Within r2SCAN+rVV10, the etch step (*O)SiF3 + HF(g) + H2O(g) → *OH + H2O(g) + SiF4(g) (HF breaking the last Si-O back bond, with H2O as the proton's relay; once the site has reacted with 1 HF) on a-SiO2 (4.1 F/nm²) (at the Si that starts bonded to F at 1.56, F at 1.57, F at 1.57 and O at 1.61 Å, whose 1.61 Å bond breaks, 1.45 nm² cell) (remark: one edge is a state of the slab's back; one patch of a glass that a learned potential made; one site of one small amorphous model; the surface is metastable, as it has a lower form) is found to have a pre-reaction highest occupied energy level of the slab with respect to vacuum of -8.87 eV, a position of the slab's lowest empty level prior to reaction, with the vacuum level set to zero of -2.41 eV, a slab HOMO energy vs. vacuum after reaction, with any gas-phase product removed of -8.32 eV and a lowest unoccupied energy level of the slab relative to vacuum after the reaction step and removal of any gaseous product of -1.90 eV.